First-principles data

La6Al2GeS14 (P3) | r2SCAN | distance to the convex hull 1 meV atom⁻¹ | energy of cohesion 5.32 eV atom⁻¹ | D$_{calc}$ 4.30 g/cm³
CoNi7Si8 (P-1), at 600 K | r2SCAN | median mean free path (MFP) of heat-conducting phonons 19 nm | median v$_{g}$ of heat-carrying phonons 4.0 km s⁻¹ | median τ$_{ph}$ (heat carriers) 4.4 ps